Calculations on Ag₂SnTeS₂ [Imm2, no. 44] with r2SCAN with spin–orbit coupling (remark: The undoped crystal's own electrons and holes change the coefficient by 10 μV/K or more up to 10¹⁹ per cm³ at 600 K and up to 10¹⁹ at 900 K, and the second set's often at heavier doping and lower temperature too. Those values, of which some even have their sign reversed, hang on the gap, and on giving electrons and holes the same relaxation time. r2SCAN usually makes a gap too narrow. HSE06 gives these bands a gap of 0.94 eV) yield a undoped conductivity over relaxation time (a, 300 K) of 0.0016 ×10¹⁸ per Ω m s, a undoped conductivity over relaxation time (a, 600 K) of 0.16 ×10¹⁸ per Ω m s, a undoped conductivity over relaxation time (a, 900 K) of 0.90 ×10¹⁸ per Ω m s, a undoped conductivity over relaxation time (b, 300 K) of 0.00060 ×10¹⁸ per Ω m s, a undoped conductivity over relaxation time (b, 600 K) of 0.059 ×10¹⁸ per Ω m s and a undoped conductivity over relaxation time (b, 900 K) of 0.31 ×10¹⁸ per Ω m s.

With HSE06 with spin–orbit coupling, we obtain for LiMgAuSn [F4̄3m, no. 216] a undoped conductivity over relaxation time (300 K) of 300 ×10¹⁸ per Ω m s, a undoped conductivity over relaxation time (600 K) of 300 ×10¹⁸ per Ω m s and a undoped conductivity over relaxation time (900 K) of 300 ×10¹⁸ per Ω m s.

Calculations on kravtsovite (PdAg₂S) with HSE06 with spin–orbit coupling yield a undoped conductivity over relaxation time (300 K) of 84 ×10¹⁸ per Ω m s, a undoped conductivity over relaxation time (600 K) of 85 ×10¹⁸ per Ω m s and a undoped conductivity over relaxation time (900 K) of 87 ×10¹⁸ per Ω m s.

With r2SCAN with spin–orbit coupling, we obtain for Ba₂GaSnAs [P2₁/m, no. 11] (remark: The undoped crystal's own electrons and holes change the coefficient by 10 μV/K or more up to 10¹⁹ per cm³ at 300 K, up to 10²⁰ at 600 K and up to 10²⁰ at 900 K, and the second set's often at heavier doping and lower temperature too. Those values hang on the gap, and on giving electrons and holes the same relaxation time. r2SCAN usually makes a gap too narrow. HSE06 gives these bands a gap of 0.22 eV) a undoped conductivity over relaxation time (300 K) of 1.5 ×10¹⁸ per Ω m s, a undoped conductivity over relaxation time (600 K) of 4.9 ×10¹⁸ per Ω m s and a undoped conductivity over relaxation time (900 K) of 8.8 ×10¹⁸ per Ω m s.

With r2SCAN with spin–orbit coupling, we obtain for LiBa₂Si₃ [Fddd, no. 70] (remark: The undoped crystal's own electrons and holes change the coefficient by 10 μV/K or more up to 10¹⁹ per cm³ at 300 K, up to 10²⁰ at 600 K and up to 10²¹ at 900 K, and the second set's often at heavier doping and lower temperature too. Those values, of which some even have their sign reversed, hang on the gap, and on giving electrons and holes the same relaxation time. r2SCAN usually makes a gap too narrow. HSE06 gives these bands a gap of 0.35 eV) a undoped conductivity over relaxation time (300 K) of 0.051 ×10¹⁸ per Ω m s, a undoped conductivity over relaxation time (600 K) of 1.1 ×10¹⁸ per Ω m s and a undoped conductivity over relaxation time (900 K) of 3.3 ×10¹⁸ per Ω m s.

With HSE06 with spin–orbit coupling, we obtain for Pt₃In₇ [Im3̄m, no. 229] a undoped conductivity over relaxation time (300 K) of 450 ×10¹⁸ per Ω m s, a undoped conductivity over relaxation time (600 K) of 450 ×10¹⁸ per Ω m s and a undoped conductivity over relaxation time (900 K) of 450 ×10¹⁸ per Ω m s.

With HSE06 with spin–orbit coupling, we obtain for α-GeSe [Pnma, no. 62] a undoped conductivity over relaxation time (a, 900 K) of 0.0069 ×10¹⁸ per Ω m s, a undoped conductivity over relaxation time (b, 900 K) of 0.0025 ×10¹⁸ per Ω m s and a undoped conductivity over relaxation time (c, 900 K) of 0.0033 ×10¹⁸ per Ω m s.

With r2SCAN with spin–orbit coupling, we obtain for wurtzite BP [P63mc] a undoped conductivity over relaxation time (600 K) of 5e-05 ×10¹⁸ per Ω m s and a undoped conductivity over relaxation time (900 K) of 0.0049 ×10¹⁸ per Ω m s.